Calculated properties

a-In-Ga-O (cation ratio In:Ga = 1:2), O atom (neighbours Ga at 1.86 Å (which has 4 O), Ga at 1.90 Å (5 O), In at 2.07 Å (5 O); 3.8 Å from the defect) at an O vacancy (charge 0; the missing O was bonded to 1 In and 2 Ga; nearest metals Ga at 1.7 Å, In at 1.8 Å, Ga at 2.4 Å, Ga at 3.4 Å and Ga at 3.4 Å), broadening = 1 eV, energy calibrated to expt. ZnO peak
functional: LAK with a full core hole on r²SCAN geometries
remark: such values missed their lab check; a learned potential made the glass; it may ionize in a larger cell
oxygen K-edge XAS onset (0.25 Mb cross-section threshold): 532.66 eV
intensity-weighted mean energy of the O K-edge absorption (528–548 eV): 538.89 eV
oxygen K-shell absorption peak energy Ep (only peak): 536.4 eV

amorphous In-Ga-Zn oxide (In:Ga:Zn = 5:1:6), hydroxyl's O at interstitial H (charge +1)
functional: LAK with a full core hole on r²SCAN geometries
remark: such values missed their lab check; a learned potential made the glass; some sites aren't minima in HSE06; some sites include a lasting rearrangement of the glass
mean O K-edge absorption threshold energy over the 8 sites coordinated to 1 In and 2 Zn (defined at 0.25 Mb, 1 eV broadening, energy axis calibrated on the measured ZnO peak): 533.41 eV
spectral center of mass of the oxygen K-edge XAS within 528–548 eV, after 1 eV broadening and alignment to the measured ZnO peak, mean over 30 sites: 539.23 eV
spectral centre of mass of the O K-edge absorption (528 to 548 eV, 1 eV smearing, calibrated using the measured peak of ZnO, minimum among 30 sites): 538.59 eV
highest of 30 site-resolved oxygen K-edge absorption centroids (taken from 528 to 548 eV, spectra broadened by 1 eV and calibrated to the experimental ZnO peak): 539.72 eV
1σ spread of the O K-edge absorption centroid over 30 sites: 0.27 eV
O K-edge XAS centroid (528–548 eV, 1 eV broadening, calibrated to the measured ZnO peak), averaged over the 11 sites bonded to 2 In and 1 Zn: 539.20 eV

a-In-Zn-O (cation ratio In:Zn = 5:1), O atom (neighbours In at 2.09 Å (which has 5 O), In at 2.13 Å (5 O), In at 2.20 Å (6 O), In at 2.28 Å (5 O)), melt-quench model no. 2, without defects, 1 eV smearing, energy calibration from the experimental ZnO peak position
functional: LAK with a full core hole on r²SCAN geometries
remark: such values missed their lab check; a learned potential made the glass
oxygen K-edge XAS onset (0.25 Mb cross-section threshold): 531.31 eV
intensity-weighted mean energy of the O K-edge absorption (528–548 eV): 538.44 eV
energy of the 1st of 2 peaks in the oxygen K-edge X-ray absorption spectrum: 532.9 eV
energy position of oxygen K-edge XANES peak 2 of 2: 539.2 eV

a-Ga-Zn-O (cation ratio Ga:Zn = 1:1), O atom (neighbours Ga at 1.84 Å (which has 4 O), Zn at 2.01 Å (4 O), Zn at 2.04 Å (4 O), Ga at 2.22 Å (5 O)), melt-quench model no. 7, without defects, 1 eV smearing, energy calibration from the experimental ZnO peak position
functional: LAK with a full core hole on r²SCAN geometries
remark: such values missed their lab check; a learned potential made the glass
oxygen K-edge XAS onset (0.25 Mb cross-section threshold): 532.18 eV
intensity-weighted mean energy of the O K-edge absorption (528–548 eV): 538.49 eV
energy of the 1st of 2 peaks in the oxygen K-edge X-ray absorption spectrum: 534.7 eV
energy position of oxygen K-edge XANES peak 2 of 2: 543.5 eV

a-Ga-Zn-O (cation ratio Ga:Zn = 5:1), O atom (neighbours Ga at 1.89 Å (which has 4 O), Ga at 1.91 Å (4 O), Ga at 1.91 Å (4 O)), melt-quench model no. 4, without defects, 1 eV smearing, energy calibration from the experimental ZnO peak position
functional: LAK with a full core hole on r²SCAN geometries
remark: such values missed their lab check; a learned potential made the glass
oxygen K-edge XAS onset (0.25 Mb cross-section threshold): 533.37 eV
intensity-weighted mean energy of the O K-edge absorption (528–548 eV): 538.52 eV
energy of the 1st of 3 peaks in the oxygen K-edge X-ray absorption spectrum: 534.6 eV
energy position of oxygen K-edge XANES peak 2 of 3: 537.1 eV
O K-edge photoabsorption peak location (no. 3 of 3): 545.6 eV

a-InGaZnO (In:Ga:Zn = 3:2:1), O atom (of those within 4 Å) whose 1s level changes most at an O vacancy (charge +2)
functional: r²SCAN with half a core hole
remark: such values missed their lab check; a learned potential made the glass; some sites aren't minima in HSE06; some sites include a lasting rearrangement of the glass
site-averaged O K-edge XANES onset energy (3 sites with 3 In nearest neighbors, 0.25 Mb cross-section criterion, 1 eV broadening, energy scale aligned with the measured ZnO peak): 530.75 eV
mean O K-edge absorption threshold energy over the 4 sites coordinated to 3 In and 1 Ga (defined at 0.25 Mb, 1 eV broadening, energy axis calibrated on the measured ZnO peak): 531.78 eV
site-averaged O K-edge XANES onset energy (3 sites with 4 In nearest neighbors, 0.25 Mb cross-section criterion, 1 eV broadening, energy scale aligned with the measured ZnO peak): 531.01 eV
mean O K-edge absorption threshold energy over the 3 sites coordinated to 1 In and 2 Ga (defined at 0.25 Mb, 1 eV broadening, energy axis calibrated on the measured ZnO peak): 532.35 eV
mean O K-edge NEXAFS onset of the 5 sites having 1 In, 1 Ga and 1 Zn as bonded neighbours (threshold of 0.25 Mb, spectra broadened by 1 eV and calibrated to the experimental peak of ZnO): 531.85 eV
mean O K-edge NEXAFS onset of the 3 sites having 1 In, 1 Ga and 2 Zn as bonded neighbours (threshold of 0.25 Mb, spectra broadened by 1 eV and calibrated to the experimental peak of ZnO): 531.86 eV

amorphous In-Ga oxide (In:Ga = 1:5), O atom (neighbours Ga at 1.86 Å (which has 5 O), Ga at 1.89 Å (5 O), In at 2.11 Å (6 O)), defect-free, quenched sample 4, 1 eV broadening, energy scale calibrated to ZnO's measured peak
functional: r²SCAN with a full core hole
remark: such values missed their lab check; a learned potential made the glass
oxygen K-edge XAS onset (0.25 Mb cross-section threshold): 532.30 eV
intensity-weighted mean energy of the O K-edge absorption (528–548 eV): 539.26 eV
energy of the 1st of 3 peaks in the oxygen K-edge X-ray absorption spectrum: 534.5 eV
energy position of oxygen K-edge XANES peak 2 of 3: 540.6 eV
O K-edge photoabsorption peak location (no. 3 of 3): 547.1 eV

amorphous In-Ga-Zn oxide (In:Ga:Zn = 1:3:6), O atom (neighbours Ga at 1.88 Å (which has 4 O), Zn at 2.06 Å (4 O), Zn at 2.09 Å (4 O), In at 2.17 Å (5 O); 2.38 Å from the defect) at an O vacancy (charge +2; the missing O was bonded to 1 Ga and 3 Zn; nearest metals Zn at 2.2 Å, Ga at 2.3 Å, Zn at 2.5 Å, Zn at 2.6 Å and Ga at 3.1 Å), 1 eV broadening, energy scale calibrated to ZnO's measured peak
functional: r²SCAN with half a core hole
remark: such values missed their lab check; a learned potential made the glass; includes a lasting rearrangement of the glass
oxygen K-edge XAS onset (0.25 Mb cross-section threshold): 532.17 eV
intensity-weighted mean energy of the O K-edge absorption (528–548 eV): 538.80 eV
energy of the 1st of 4 peaks in the oxygen K-edge X-ray absorption spectrum: 534.1 eV
energy position of oxygen K-edge XANES peak 2 of 4: 537.3 eV
O K-edge photoabsorption peak location (no. 3 of 4): 539.1 eV
energy position of peak 4 of 4 in the O K-edge X-ray absorption near-edge structure: 545.6 eV

amorphous Ga-Zn oxide (Ga:Zn = 1:2), O atom (neighbours Zn at 1.95 Å (which has 4 O), Zn at 1.98 Å (4 O), Zn at 2.01 Å (4 O), Zn at 2.02 Å (3 O); 3.26 Å from the defect) at an O vacancy (charge 0; the missing O was bonded to 4 Zn; nearest metals Zn at 1.5 Å, Zn at 1.6 Å, Zn at 1.9 Å, Zn at 2.2 Å and Zn at 3.1 Å), 1 eV broadening, energy scale calibrated to ZnO's measured peak
functional: LAK with a full core hole on r²SCAN geometries
remark: such values missed their lab check; a learned potential made the glass
oxygen K-edge XAS onset (0.25 Mb cross-section threshold): 531.79 eV
intensity-weighted mean energy of the O K-edge absorption (528–548 eV): 538.36 eV
energy of the 1st of 2 peaks in the oxygen K-edge X-ray absorption spectrum: 534.9 eV
energy position of oxygen K-edge XANES peak 2 of 2: 542.7 eV

a-InGaZnO (In:Ga:Zn = 1:3:2), O atom (of a hydroxyl; neighbours Ga at 1.91 Å (which has 5 O), Zn at 2.07 Å (5 O); H at 0.971 Å; 0.97 Å from the defect) at interstitial H (charge +1; as a hydroxyl; nearest metals Ga at 2.3 Å, Ga at 2.4 Å, Zn at 2.5 Å, Zn at 2.9 Å and Ga at 3.1 Å), broadening = 1 eV, energy calibrated to expt. ZnO peak
functional: r²SCAN with a full core hole
remark: such values missed their lab check; a learned potential made the glass; includes a lasting rearrangement of the glass
oxygen K-edge XAS onset (0.25 Mb cross-section threshold): 533.72 eV
intensity-weighted mean energy of the O K-edge absorption (528–548 eV): 539.39 eV
energy of the 1st of 3 peaks in the oxygen K-edge X-ray absorption spectrum: 536.1 eV
energy position of oxygen K-edge XANES peak 2 of 3: 540.1 eV
O K-edge photoabsorption peak location (no. 3 of 3): 542.0 eV

a-In-Ga-O (cation ratio In:Ga = 3:1), O atom (neighbours In at 2.12 Å (which has 6 O), In at 2.17 Å (6 O), In at 2.20 Å (5 O), In at 2.24 Å (7 O)), melt-quench model no. 6, without defects, 1 eV smearing, energy calibration from the experimental ZnO peak position
functional: r²SCAN with half a core hole
remark: such values missed their lab check; a learned potential made the glass
oxygen K-edge XAS onset (0.25 Mb cross-section threshold): 531.68 eV
intensity-weighted mean energy of the O K-edge absorption (528–548 eV): 538.54 eV
energy of the 1st of 3 peaks in the oxygen K-edge X-ray absorption spectrum: 533.7 eV
energy position of oxygen K-edge XANES peak 2 of 3: 538.1 eV
O K-edge photoabsorption peak location (no. 3 of 3): 539.9 eV

amorphous InGaZnO4 of low density (5.53 g/cm³), O atom (of a hydroxyl; neighbours In at 2.19 Å (which has 6 O), In at 2.20 Å (6 O), Zn at 2.27 Å (4 O); H at 0.981 Å; 0.98 Å from the defect) at interstitial H (charge +1; as a hydroxyl; nearest metals In at 2.6 Å, In at 2.6 Å, Zn at 2.8 Å, Ga at 3.0 Å and Ga at 3.0 Å), 1 eV broadening, energy scale calibrated to ZnO's measured peak
functional: r²SCAN with half a core hole
remark: such values missed their lab check; a learned potential made the glass
oxygen K-edge XAS onset (0.25 Mb cross-section threshold): 533.54 eV
intensity-weighted mean energy of the O K-edge absorption (528–548 eV): 539.67 eV
energy of the 1st of 2 peaks in the oxygen K-edge X-ray absorption spectrum: 536.0 eV
energy position of oxygen K-edge XANES peak 2 of 2: 539.7 eV

a-In-Zn-O (cation ratio In:Zn = 2:1), O atom (neighbours In at 2.04 Å (which has 6 O), In at 2.05 Å (5 O), In at 2.11 Å (5 O)), melt-quench model no. 8, without defects, 1 eV smearing, energy calibration from the experimental ZnO peak position
functional: r²SCAN with half a core hole
remark: such values missed their lab check; a learned potential made the glass
oxygen K-edge XAS onset (0.25 Mb cross-section threshold): 531.42 eV
intensity-weighted mean energy of the O K-edge absorption (528–548 eV): 538.47 eV
energy of the 1st of 2 peaks in the oxygen K-edge X-ray absorption spectrum: 533.0 eV
energy position of oxygen K-edge XANES peak 2 of 2: 536.5 eV

a-In-Ga-O (cation ratio In:Ga = 2:1), O atom (neighbours Ga at 1.87 Å (which has 4 O), Ga at 1.88 Å (4 O), In at 2.15 Å (5 O); 1.97 Å from the defect) at an O vacancy (charge 0; the missing O was bonded to 3 In and 1 Ga; nearest metals In at 1.7 Å, In at 2.0 Å, Ga at 2.2 Å, In at 2.7 Å and Ga at 3.3 Å), broadening = 1 eV, energy calibrated to expt. ZnO peak
functional: r²SCAN with a full core hole
remark: such values missed their lab check; a learned potential made the glass; includes a lasting rearrangement of the glass
oxygen K-edge XAS onset (0.25 Mb cross-section threshold): 532.47 eV
intensity-weighted mean energy of the O K-edge absorption (528–548 eV): 538.79 eV
energy of the 1st of 2 peaks in the oxygen K-edge X-ray absorption spectrum: 534.6 eV
energy position of oxygen K-edge XANES peak 2 of 2: 540.5 eV

a-InGaZnO (In:Ga:Zn = 2:1:3), O atom (of those within 4 Å) whose 1s level changes most at an O vacancy (charge +2)
functional: LAK with a full core hole on r²SCAN geometries
remark: such values missed their lab check; a learned potential made the glass; some sites include a lasting rearrangement of the glass
30-site average of the O K-shell photoabsorption threshold Eth (0.25 Mb crossing, 1 eV smearing, calibrated to the experimental ZnO peak position): 531.57 eV
O K-edge XANES onset energy (minimum across 30 sites, 0.25 Mb cross-section criterion, 1 eV broadening, energy scale aligned with the measured ZnO peak): 530.75 eV
highest O K-edge XAS onset energy among 30 sites (at a cross section of 0.25 Mb, broadened by 1 eV, aligned to the experimental ZnO peak): 532.72 eV
site-to-site variation in the oxygen K-edge onset (1σ, 30 sites): 0.44 eV
mean O K-edge absorption threshold energy over the 3 sites coordinated to 3 In and 1 Zn (defined at 0.25 Mb, 1 eV broadening, energy axis calibrated on the measured ZnO peak): 531.46 eV
mean O K-edge NEXAFS onset of the 5 sites having 1 In, 1 Ga and 2 Zn as bonded neighbours (threshold of 0.25 Mb, spectra broadened by 1 eV and calibrated to the experimental peak of ZnO): 531.66 eV

amorphous In-Ga oxide (In:Ga = 1:1), mean spectrum of 8 random O atoms, defect-free, quenched sample 7, 1 eV broadening, energy scale calibrated to ZnO's measured peak
functional: r²SCAN with half a core hole
remark: such values missed their lab check; a learned potential made the glass
oxygen K-edge XAS onset (0.25 Mb cross-section threshold): 531.99 eV
intensity-weighted mean energy of the O K-edge absorption (528–548 eV): 538.90 eV
energy of the 1st of 2 peaks in the oxygen K-edge X-ray absorption spectrum: 534.2 eV
energy position of oxygen K-edge XANES peak 2 of 2: 538.7 eV